Computed values

[PBEsol ΔSCF on r2SCAN geometries] CuAu-type InGaAs₂, beryllium replacing gallium complexed with tellurium replacing arsenic, In and Ga in alternate (001) planes (the real alloy is mostly random), charge 0, atom: Be with 3 As at 2.27 to 2.29 Å and 1 Te at 2.56 Å, part of the defect (remark: such values missed their lab check, which had only other elements; one k-point can split like atoms by about 0.3 eV): Be 1s XPS chemical shift vs. Be on the Ga site (q = -1) = 0.40 eV
[PBEsol ΔSCF on r2SCAN geometries] 4H-SiC in P63mc, Be on Si's site next to S on C's site, 4H polytype, charge 0, on the C site with 4 Si at 1.89 Å and the Si site with 4 C at 1.89 to 1.90 Å, atom: Be with 3 C at 1.83 to 1.84 Å and 1 S at 2.12 Å, part of the defect (remark: such values missed their lab check, which had only other elements): Be 1s XPS chemical shift vs. Be on the Si site (q = -2) = 1.14 eV
[r2SCAN ΔSCF] w-aluminum nitride, beryllium replacing aluminum complexed with hafnium replacing aluminum, charge 0, atom: Be with 4 N at 1.79 to 1.91 Å, part of the defect (remark: such values missed their lab check, which had only other elements): Be 1s XPS chemical shift vs. Be on the Al site (q = -1) = 0.63 eV